DFT results

HSE06 gives InPtSi in F4̄3m a density of states within about 0.2 eV of the Fermi level of 0.295 states/eV per atom and a mean Fermi velocity of 10.69 10⁵ m/s.

MACE-MPA-0 (machine-learned potential) predicts that In₂Rh in Cmc2₁ (ε_[001] = +1.5%, uniaxial) (remark: without LO-TO splitting) has a highest zone-center phonon of 192 cm⁻¹.

PBEsol gives Nb₅S₆Ta in P3̄1m a bulk modulus of 203 GPa.

PBEsol gives CuTaZn₂ in P4mm a density of states within about 0.2 eV of the Fermi level of 0.398 states/eV per atom, a mean Fermi velocity of 6.470 10⁵ m/s, a shear modulus (Hill average) of 64.85 GPa, a Young's modulus (Hill average) of 169.4 GPa, an elastic constant C11 of 229.1 GPa and an elastic constant C12 of 105.7 GPa.

r2SCAN+rVV10 gives sudovikovite (PtSe₂) a lattice constant a of 3.729 Å, a lattice constant c of 5.277 Å, a density of 9.227 g/cm³, a mean distance to the nearest neighbour of 2.515 Å and a mean distance from Pt to its 6 nearest neighbours of 2.515 Å. In experiments on it, a = 3.73, c = 5.07 Å (CdI2 type, X-ray diffraction) and the density is 9.53 g/cm³.

LDA (VWN) predicts that Nb₂Ti in Cmmm has a density of states within about 0.2 eV of the Fermi level of 1.650 states/eV per atom.

TM predicts that YSbO2F2 in P-4m2 has a hole mass (harmonic mean over directions) of 1.062 m_e and a median energy of the optical transitions of 6.301 eV.

OFR2 predicts that Co₂HfZnZr in Imm2 has a volume of 15.1 Å³ per atom.